1. SnSSe (P3m1, no. 156), biaxially strained by -0.8% in the (0001) plane: PBE+D3(BJ) electron effective mass 0.30 m_e
2. zirconium niobium nitride ZrNbN$_2$ (P4/mmm, no. 123), biaxially strained by +2.4% in the (001) plane: DFT-PBE (remark: without LO-TO splitting) highest zone-center phonon 509 cm-1
3. intermetallic W$_2$PtNi (Pmmm, no. 47), biaxially strained by +1% in the (001) plane: PET-OMat-S (machine-learned potential) volume 15 Å³/atom
4. Ba2PbSnO6 (P4/mmm), +1% uniaxial strain along [110]: DFT (r2SCAN) energy relative to the unstrained cell 0.897 meV/atom, uniaxial stress, positive in tension 2.158 GPa